Relaxed structures from a DFT study of GaEt3 adsorbed on amorphous HfO2 with 6.7 F per nm²

They can include metastable forms and reference structures, such as a clean host or a free molecule. Learned potentials proposed many of the starting structures, and made any amorphous part.

A slab (C6F8GaH21Hf28O55), relaxed in r2SCAN+rVV10 with the first 49 atoms held:
119
Lattice="11.0452 0 0 -0.3012 10.8186 0 0 0 34" pbc="T T F"
H 3.936 6.808 5
O 4.146 7.473 5.655
H 0.503 1.544 6.021
H 2.618 3.776 6.006
O 1.034 0.885 6.479
O 1.971 3.436 6.627
H 6.892 8.544 6.691
O 1.544 9.102 6.869
O 9.528 8.735 7.066
Hf 3.057 7.979 7.209
H 4.377 10.627 7.22
O 2.018 6.307 7.3
O 4.565 9.685 7.311
O 6.901 8.257 7.61
Hf -0.088 9.996 7.559
O 10.165 4.413 7.75
Hf 2.333 1.742 7.914
O 4.261 1.958 7.916
Hf 1.026 4.792 7.981
H 6.879 6.044 7.958
O 9.872 0.572 8.287
O 6.962 5.309 8.578
O 7.571 2.533 8.751
Hf 8.725 8.243 8.782
O 1.72 0.124 8.932
Hf 5.617 9.168 9.042
O 1.548 3.061 9.13
Hf 8.717 4.309 9.109
O 3.958 7.954 9.117
Hf 5.618 2.347 9.356
O 9.403 6.454 9.389
O 10.53 9.066 9.431
O 5.564 0.263 9.567
Hf 8.797 1.012 9.78
O 7.66 9.826 9.836
O 0.983 5.385 9.872
O 5.046 4.194 9.951
O 6.887 7.56 9.973
O 9.74 2.813 10.215
Hf 6.206 5.764 10.69
O 1.466 8.172 10.661
Hf 0.733 10.249 10.7
Hf -0.152 6.857 10.828
Hf 0.517 3.438 10.92
O 7.726 4.499 10.956
O 4.279 2.079 11.061
O 6.846 1.814 11.203
Hf 3.387 7.977 11.179
O 5.192 9.052 11.168
O 9.918 0.18 11.286
O 0.964 1.485 11.347
O 4.18 6.146 11.36
O 10.293 5.044 11.607
O 2.751 10.181 11.578
Hf 5.181 0.327 11.661
Hf 4.035 3.959 11.812
O 9.408 8.11 11.8
Hf 7.382 8.725 11.762
O 2.049 4.105 12.181
O 6.85 6.847 12.395
Hf 7.384 3.188 12.603
O 6.68 10.454 12.608
O 5.776 4.403 12.652
O 0.386 9.894 12.733
O 0.394 6.855 12.935
Hf 10.722 1.062 12.987
O -0.045 3.138 13.199
O 2.971 8.085 13.237
O 8.786 1.77 13.349
O 4.391 0.149 13.529
O 3.785 2.744 13.537
Hf 10.297 5.117 13.591
O 8.308 4.734 13.741
Hf 2.206 10.097 13.743
Hf 10.118 8.571 13.75
O 7.918 8.642 13.884
O 1.513 1.18 14.024
O 6.382 1.935 13.981
Hf 1.912 3.294 14.114
Hf 7.497 6.6 14.246
Hf 7.743 0.321 14.297
O 3.321 5.168 14.386
Hf 1.912 6.845 14.406
O 9.549 10.519 14.431
O 9.497 6.791 14.625
O 0.856 5.012 14.826
F 5.496 7.131 14.8
Hf 4.59 1.593 14.929
O 0.945 8.593 14.862
H 10.099 2.879 15.409
F 3.003 10.812 15.629
F 6.153 0.197 15.686
F 5.192 3.499 15.811
Hf 4.645 5.492 15.786
F 2.846 2.616 15.866
F 6.781 5.515 15.896
H 7.784 1.995 15.969
F 3.176 7.055 16.053
H 7.256 9.061 16.253
C 9.688 2.845 16.421
C 8.679 1.701 16.538
Ga 9.344 10.709 16.534
H 9.232 3.821 16.624
H 0.971 0.732 16.727
H 8.715 8.237 16.793
C 8.124 9.155 16.914
H 10.53 2.723 17.104
H 0.591 9.873 17.187
C 0.39 0.016 17.315
H 8.279 1.657 17.56
F 4.239 5.293 17.625
C 7.626 9.283 18.358
H 7.006 10.174 18.481
H 7.018 8.426 18.66
C 0.379 0.423 18.791
H 10.898 1.366 18.96
H 8.453 9.358 19.068
H 1.395 0.551 19.174
H 10.638 10.489 19.416

A slab (C6F8GaH21Hf28O55), relaxed in r2SCAN+rVV10 with the first 49 atoms held:
119
Lattice="11.0452 0 0 -0.3012 10.8186 0 0 0 34" pbc="T T F"
H 3.936 6.808 5
O 4.146 7.473 5.655
H 0.503 1.544 6.021
H 2.618 3.776 6.006
O 1.034 0.885 6.479
O 1.971 3.436 6.627
H 6.892 8.544 6.691
O 1.544 9.102 6.869
O 9.528 8.735 7.066
Hf 3.057 7.979 7.209
H 4.377 10.627 7.22
O 2.018 6.307 7.3
O 4.565 9.685 7.311
O 6.901 8.257 7.61
Hf -0.088 9.996 7.559
O 10.165 4.413 7.75
Hf 2.333 1.742 7.914
O 4.261 1.958 7.916
Hf 1.026 4.792 7.981
H 6.879 6.044 7.958
O 9.872 0.572 8.287
O 6.962 5.309 8.578
O 7.571 2.533 8.751
Hf 8.725 8.243 8.782
O 1.72 0.124 8.932
Hf 5.617 9.168 9.042
O 1.548 3.061 9.13
Hf 8.717 4.309 9.109
O 3.958 7.954 9.117
Hf 5.618 2.347 9.356
O 9.403 6.454 9.389
O 10.53 9.066 9.431
O 5.564 0.263 9.567
Hf 8.797 1.012 9.78
O 7.66 9.826 9.836
O 0.983 5.385 9.872
O 5.046 4.194 9.951
O 6.887 7.56 9.973
O 9.74 2.813 10.215
Hf 6.206 5.764 10.69
O 1.466 8.172 10.661
Hf 0.733 10.249 10.7
Hf -0.152 6.857 10.828
Hf 0.517 3.438 10.92
O 7.726 4.499 10.956
O 4.279 2.079 11.061
O 6.846 1.814 11.203
Hf 3.387 7.977 11.179
O 5.192 9.052 11.168
O 9.967 0.181 11.254
O 0.99 1.504 11.348
O 4.185 6.147 11.361
O 10.295 5.045 11.61
O 2.79 10.202 11.584
Hf 5.14 0.307 11.654
Hf 7.391 8.705 11.734
Hf 4.026 3.964 11.802
O 9.415 8.119 11.796
O 2.043 4.118 12.185
O 6.856 6.837 12.398
O 6.696 10.454 12.501
Hf 7.378 3.17 12.622
O 5.765 4.372 12.658
O 0.432 9.905 12.722
O 0.398 6.865 12.929
Hf 10.753 1.078 12.985
O -0.042 3.157 13.249
O 2.969 8.105 13.232
O 8.811 1.786 13.272
O 3.779 2.772 13.545
O 4.451 0.16 13.581
Hf 10.289 5.133 13.593
O 8.303 4.744 13.748
Hf 10.141 8.617 13.75
Hf 2.23 10.123 13.759
O 7.91 8.685 13.875
O 1.543 1.205 14.021
Hf 1.902 3.335 14.129
Hf 7.861 0.193 14.152
O 6.449 1.843 14.159
Hf 7.509 6.625 14.252
O 9.566 10.527 14.336
O 3.296 5.241 14.378
Hf 1.892 6.873 14.401
O 9.495 6.829 14.619
O 0.834 5.04 14.848
F 5.511 7.219 14.781
Hf 4.583 1.671 14.945
O 0.948 8.634 14.862
F 3.292 0.018 15.632
F 5.153 3.66 15.67
Hf 4.631 5.613 15.766
F 6.52 10.455 15.775
H 8.424 2.016 15.943
F 2.831 2.689 15.884
F 6.769 5.562 15.875
F 3.159 7.141 16.047
H 9.962 2.362 16.721
H 7.523 8.184 16.672
H 6.001 1.926 16.781
C 8.929 2.056 16.921
H 4.712 0.669 17.163
H 9.173 10.803 17.248
H 8.437 2.881 17.444
C 5.517 1.308 17.556
F 4.281 5.394 17.619
C 8.843 0.751 17.714
C 7.498 8.051 17.764
Ga 7.011 0.005 17.865
H 7.335 6.989 17.968
H 8.499 8.303 18.123
H 5.427 8.642 18.063
H 4.204 2.89 18.323
C 6.426 8.948 18.39
H 9.27 0.902 18.71
C 4.989 2.214 18.664
H 5.79 2.832 19.075
H 4.582 1.618 19.483
H 6.437 8.833 19.478

A slab (C6F8GaH21Hf28O55), relaxed in r2SCAN+rVV10 with the first 49 atoms held:
119
Lattice="11.0452 0 0 -0.3012 10.8186 0 0 0 34" pbc="T T F"
H 3.936 6.808 5
O 4.146 7.473 5.655
H 0.503 1.544 6.021
H 2.618 3.776 6.006
O 1.034 0.885 6.479
O 1.971 3.436 6.627
H 6.892 8.544 6.691
O 1.544 9.102 6.869
O 9.528 8.735 7.066
Hf 3.057 7.979 7.209
H 4.377 10.627 7.22
O 2.018 6.307 7.3
O 4.565 9.685 7.311
O 6.901 8.257 7.61
Hf -0.088 9.996 7.559
O 10.165 4.413 7.75
Hf 2.333 1.742 7.914
O 4.261 1.958 7.916
Hf 1.026 4.792 7.981
H 6.879 6.044 7.958
O 9.872 0.572 8.287
O 6.962 5.309 8.578
O 7.571 2.533 8.751
Hf 8.725 8.243 8.782
O 1.72 0.124 8.932
Hf 5.617 9.168 9.042
O 1.548 3.061 9.13
Hf 8.717 4.309 9.109
O 3.958 7.954 9.117
Hf 5.618 2.347 9.356
O 9.403 6.454 9.389
O 10.53 9.066 9.431
O 5.564 0.263 9.567
Hf 8.797 1.012 9.78
O 7.66 9.826 9.836
O 0.983 5.385 9.872
O 5.046 4.194 9.951
O 6.887 7.56 9.973
O 9.74 2.813 10.215
Hf 6.206 5.764 10.69
O 1.466 8.172 10.661
Hf 0.733 10.249 10.7
Hf -0.152 6.857 10.828
Hf 0.517 3.438 10.92
O 7.726 4.499 10.956
O 4.279 2.079 11.061
O 6.846 1.814 11.203
Hf 3.387 7.977 11.179
O 5.192 9.052 11.168
O 9.931 0.181 11.279
O 0.968 1.494 11.356
O 4.18 6.146 11.36
O 10.297 5.039 11.61
O 2.748 10.179 11.577
Hf 5.191 0.33 11.661
Hf 4.032 3.958 11.813
O 9.409 8.111 11.807
Hf 7.384 8.723 11.762
O 2.041 4.101 12.189
O 6.859 6.845 12.397
Hf 7.386 3.19 12.599
O 5.775 4.405 12.648
O 6.686 10.451 12.594
O 0.388 9.894 12.735
O 0.399 6.853 12.936
Hf 10.728 1.064 12.992
O -0.05 3.135 13.246
O 2.969 8.082 13.239
O 8.788 1.764 13.321
O 4.391 0.144 13.522
O 3.786 2.741 13.53
Hf 10.3 5.116 13.594
Hf 2.211 10.096 13.738
O 8.311 4.728 13.753
Hf 10.122 8.576 13.758
O 7.915 8.651 13.9
O 1.52 1.177 14.033
O 6.378 1.927 13.954
Hf 1.917 3.294 14.124
Hf 7.756 0.32 14.288
Hf 7.5 6.603 14.25
O 3.318 5.162 14.387
Hf 1.911 6.846 14.413
O 9.557 10.523 14.436
O 9.499 6.791 14.621
O 0.852 5.013 14.843
F 5.491 7.122 14.785
Hf 4.6 1.59 14.918
O 0.943 8.594 14.87
F 3.015 10.806 15.627
F 6.163 0.177 15.661
H 7.849 2.116 15.719
F 5.226 3.502 15.788
Hf 4.648 5.484 15.781
F 2.891 2.619 15.862
F 6.787 5.537 15.911
F 3.183 7.049 16.055
C 8.574 1.72 16.445
H 9.389 2.449 16.369
H 7.343 9.06 16.471
Ga 9.349 10.787 16.546
H 8.91 8.27 16.617
H 0.82 10.809 16.656
H 0.516 2.451 16.942
C 8.316 9.122 16.972
C 0.355 0.312 17.363
F 4.237 5.267 17.617
C 0.601 1.758 17.785
C 7.903 1.82 17.823
H 7.045 1.149 17.889
H 7.553 2.835 18.029
H 1.605 1.895 18.192
H 0.15 10.463 18.226
H 10.934 2.096 18.542
C 8.117 9 18.488
H 8.588 1.546 18.63
H 7.658 8.047 18.761
H 7.471 9.791 18.872
H 9.068 9.068 19.023

A slab (C6F8GaH21Hf28O55), relaxed in r2SCAN+rVV10 with the first 49 atoms held:
119
Lattice="11.0452 0 0 -0.3012 10.8186 0 0 0 34" pbc="T T F"
H 3.936 6.808 5
O 4.146 7.473 5.655
H 0.503 1.544 6.021
H 2.618 3.776 6.006
O 1.034 0.885 6.479
O 1.971 3.436 6.627
H 6.892 8.544 6.691
O 1.544 9.102 6.869
O 9.528 8.735 7.066
Hf 3.057 7.979 7.209
H 4.377 10.627 7.22
O 2.018 6.307 7.3
O 4.565 9.685 7.311
O 6.901 8.257 7.61
Hf -0.088 9.996 7.559
O 10.165 4.413 7.75
Hf 2.333 1.742 7.914
O 4.261 1.958 7.916
Hf 1.026 4.792 7.981
H 6.879 6.044 7.958
O 9.872 0.572 8.287
O 6.962 5.309 8.578
O 7.571 2.533 8.751
Hf 8.725 8.243 8.782
O 1.72 0.124 8.932
Hf 5.617 9.168 9.042
O 1.548 3.061 9.13
Hf 8.717 4.309 9.109
O 3.958 7.954 9.117
Hf 5.618 2.347 9.356
O 9.403 6.454 9.389
O 10.53 9.066 9.431
O 5.564 0.263 9.567
Hf 8.797 1.012 9.78
O 7.66 9.826 9.836
O 0.983 5.385 9.872
O 5.046 4.194 9.951
O 6.887 7.56 9.973
O 9.74 2.813 10.215
Hf 6.206 5.764 10.69
O 1.466 8.172 10.661
Hf 0.733 10.249 10.7
Hf -0.152 6.857 10.828
Hf 0.517 3.438 10.92
O 7.726 4.499 10.956
O 4.279 2.079 11.061
O 6.846 1.814 11.203
Hf 3.387 7.977 11.179
O 5.192 9.052 11.168
O 9.974 0.182 11.249
O 0.997 1.505 11.343
O 4.188 6.146 11.361
O 10.292 5.048 11.609
O 2.796 10.201 11.587
Hf 5.139 0.303 11.655
Hf 7.385 8.705 11.738
Hf 4.024 3.965 11.795
O 9.413 8.12 11.796
O 2.043 4.125 12.18
O 6.854 6.835 12.403
O 6.681 10.445 12.51
Hf 7.376 3.173 12.621
O 5.76 4.363 12.663
O 0.442 9.9 12.719
O 0.399 6.867 12.929
Hf 10.763 1.08 12.979
O -0.043 3.16 13.236
O 2.974 8.101 13.233
O 8.815 1.792 13.267
O 3.771 2.768 13.535
O 4.456 0.152 13.591
Hf 10.283 5.137 13.592
O 8.296 4.746 13.749
Hf 10.142 8.612 13.745
Hf 2.23 10.123 13.764
O 7.905 8.685 13.878
O 1.549 1.204 14.013
Hf 7.883 0.207 14.148
Hf 1.889 3.342 14.123
O 6.449 1.823 14.184
Hf 7.504 6.63 14.262
O 9.581 10.524 14.304
O 3.302 5.222 14.377
Hf 1.898 6.871 14.402
O 9.493 6.828 14.616
O 0.833 5.046 14.84
F 5.498 7.199 14.786
Hf 4.564 1.683 14.934
O 0.956 8.632 14.862
F 3.288 0.05 15.64
F 5.176 3.614 15.7
H 9.341 2.194 15.813
Hf 4.628 5.577 15.774
F 2.812 2.716 15.874
F 6.765 5.563 15.89
F 6.93 10.615 15.976
F 3.165 7.117 16.051
H -0.051 2.349 16.419
H 7.371 8.288 16.645
C 9.957 2.148 16.722
H 5.301 0.513 16.833
H 10.287 0.014 16.87
H 9.636 2.989 17.342
H 6.946 2.531 17.409
H 8.966 8.335 17.396
C 9.831 0.815 17.46
H 4.52 2.042 17.46
F 4.235 5.319 17.61
C 7.9 8.2 17.604
C 5.237 1.232 17.669
Ga 7.985 0.28 17.961
H 7.765 7.175 17.965
C 6.621 1.726 18.077
H 4.753 0.626 18.439
H 10.418 0.858 18.385
C 7.371 9.248 18.591
H 6.305 9.083 18.773
H 6.572 2.167 19.076
H 7.866 9.113 19.559

The free adsorbate (C6GaH15), relaxed in r2SCAN+rVV10:
22
C6GaH15
Ga 0.017 -0.3 -0.275
C -2.457 -1.806 0.361
C -0.956 -1.967 0.125
H -2.951 -2.76 0.563
H -2.661 -1.151 1.211
H -2.953 -1.361 -0.505
H -0.769 -2.656 -0.708
H -0.475 -2.44 0.989
C -0.141 2.601 -0.868
C -0.985 1.386 -0.484
H 0.361 2.453 -1.827
H -0.74 3.512 -0.954
H 0.641 2.796 -0.131
H -1.516 1.567 0.458
H -1.779 1.217 -1.22
C 2.556 -0.055 1.062
C 1.99 -0.296 -0.345
H 2.228 0.903 1.474
H 2.241 -0.831 1.764
H 3.649 -0.046 1.067
H 2.356 -1.25 -0.733
H 2.345 0.483 -1.025
